Relaxed structures from a DFT study of the reaction Co(CO)4* → Co(CO)3* + CO* on Al/Co-terminated CoAl(110) precovered with 4.4 CH3 per nm²

They can include metastable forms and reference structures, such as a clean host or a free molecule. Learned potentials proposed many of the starting structures, and made any amorphous part.

A slab (Al32C4Co32H12), relaxed in rev-vdW-DF2 with the first 32 atoms held:
80
Lattice="9.8332 0 0 -3.2777 9.2708 0 0 0 22.5" pbc="T T F"
Al 0 0 6
Co 2.458 0 6
Al 4.917 0 6
Co 7.375 0 6
Co -0.819 2.318 6
Al 1.639 2.318 6
Co 4.097 2.318 6
Al 6.555 2.318 6
Al -1.639 4.635 6
Co 0.819 4.635 6
Al 3.278 4.635 6
Co 5.736 4.635 6
Co -2.458 6.953 6
Al 0 6.953 6
Co 2.458 6.953 6
Al 4.917 6.953 6
Co 0.819 1.159 8.007
Al 3.278 1.159 8.007
Co 5.736 1.159 8.007
Al 8.194 1.159 8.007
Al 0 3.477 8.007
Co 2.458 3.477 8.007
Al 4.917 3.477 8.007
Co 7.375 3.477 8.007
Co -0.819 5.794 8.007
Al 1.639 5.794 8.007
Co 4.097 5.794 8.007
Al 6.555 5.794 8.007
Al -1.639 8.112 8.007
Co 0.819 8.112 8.007
Al 3.278 8.112 8.007
Co 5.736 8.112 8.007
Co 2.441 0.01 9.995
Al 9.825 0.003 10.031
Co -0.807 2.319 10.01
Co 4.105 2.315 9.997
Al 6.574 2.306 10.024
Co 0.825 4.641 9.998
Al 3.295 4.632 10.001
Co 5.749 4.633 9.995
Al 4.906 6.936 10.022
Co -2.454 6.956 9.997
Al -0.007 6.963 10.002
Co 2.452 6.957 9.992
Al 1.625 9.252 10.02
Co 4.095 9.256 9.988
Al 1.653 2.325 10.066
Al -1.629 4.636 10.058
Co 5.74 1.084 11.926
Co 5.721 8.056 11.935
Co 7.411 3.409 12.041
Co 2.61 3.515 12.012
Co 4.125 5.694 12.001
Co -0.72 5.838 12.002
Al 1.691 5.775 12.007
Co 0.787 8.037 12.008
Al -1.67 8.148 12.049
Al 3.291 1.143 12.07
Al 8.205 1.111 12.061
Co 0.814 1.154 12.075
Al 5.046 3.421 12.057
Al 0.039 3.488 12.059
Al 6.581 5.771 12.057
Al 3.272 8.064 12.107
C 2.872 4.93 13.635
C -0.44 7.265 13.625
H -0.57 6.155 13.86
C 6.679 3.615 13.97
H 2.818 3.852 13.961
H 3.852 5.316 14.012
C 0.995 0.988 14.106
H 0.527 7.555 14.092
H 2.095 5.458 14.226
H -1.225 7.772 14.223
H 5.669 3.29 14.305
H 6.817 4.62 14.404
H 0.372 0.177 14.518
H 2.02 0.845 14.49
H 0.631 1.933 14.539
H 7.369 2.927 14.484
